Calculated properties

| Crystal | Space group | System | Functional | Remark | Formation energy E_f [eV] |
|---|---|---|---|---|---|
| Ir4Rh | R-3m, rhombohedral | neutral O at an interstitial site, 35-atom supercell, Rh-rich conditions | SevenNet-0 (machine-learned potential) | - | 2.14 |
| SrZnGa | Imm2, orthorhombic | neutral Sr vacancy (16-fold site), 24 atoms per supercell, pure elements as reference | DFT-PBEsol | - | 2.29 |
| In4Al3Sb7 | Cm | neutral Sb vacancy (site 3 of 7), 42-atom cell, from the pure elements | mBEEF | doubtful: it includes the strain energy of another functional's geometry | 3.69 |
| Mn10Ge3Si3 | P-62m, hexagonal | neutral Mn vacancy (next to 3 Ge, 10 Mn and 2 Si), 32 atoms per supercell, pure elements as reference | hybrid DFT (HSE06) | doubtful: it includes the strain energy of another functional's geometry | 1.22 |
| GaAl3PAs3 | P3m1 | neutral Cu interstitial, 32-atom cell, from the pure elements | DFT (LDA) | doubtful: it includes the strain energy of another functional's geometry | 1.63 |
| CaRuIrSi2 | I-4m2, tetragonal | neutral Si-on-Ru antisite, 25 atoms per supercell, pure elements as reference | DFT (LDA) | doubtful: it includes the strain energy of another functional's geometry | 1.73 |
| NaMnBi | P4/nmm, tetragonal | neutral Bi vacancy, 24 atoms per supercell, pure elements as reference | hybrid DFT (HSE06) | doubtful: it includes the strain energy of another functional's geometry | 2.75 |
| MgCd2Zn3Te6 | Pmm2, orthorhombic | neutral Te vacancy (site 4 of 6), 24 atoms per supercell, pure elements as reference | r2SCAN+D3(BJ)-ATM | - | 3.39 |